Compound	Space group	Functional	Mixing energy relative to Ga4AlAs3Sb2 and Ga4AlP3Sb2 in the Cm structure [meV per atom]
Ga4AlAs2PSb2	Cm	DFT (PBE)	3.854